Formula; Case; Functional; Minimum Ge–O_ligand bond length [Å]; Longest bond from Ge to a ligand O atom [Å]; Shortest distance from Ge to a coordinated hydroxide oxygen [Å]; Longest Ge–O(hydroxo) distance [Å]
aqueous [Ge(H3SiO4)2(OH)4]²⁻ ion; "octahedral, singlet, ligand bound by 2 O, protonated at O ×6; ligand, in any protonation state: silicate"; B3LYP-D4/C-PCM with no outer waters; 1.922; 1.963; 1.890; 1.927